We ran LC-ωPBE on a Si dangling bond (backed by three Si, a centre of the Pb family) near the interface of Si0.75Ge0.25(110)/SiO2 interface with Si0.75Ge0.25 pseudomorphically strained to Si (0.7 Å into the Si0.75Ge0.25 from interface 2, total charge 0, reaction: Si• + HF → Si-F + H) (remark: one path at one site in one model; the released atom ends up bonded, not free; not checked against measurements) and found that its EIS relative to neutral DB + HF(g) is 0.46 eV, its ΔETS vs. DB⁰ + HF(g) is 1.62 eV and its EFS − E(DB⁰) − E(HF, gas) is 0.38 eV.

We ran HISS on a Si dangling bond back-bonded to two C and one O near the SiO2/3C-SiC(001) interface (0.8 Å into the 3C-SiC from interface 1, total charge 0, reaction: Si• + HF → Si-F + H) (remark: one path at one site in one model; the released atom ends up bonded, not free; not checked against measurements) and found that its EIS relative to neutral DB + HF(g) is -0.20 eV and its ΔETS vs. DB⁰ + HF(g) is 1.41 eV.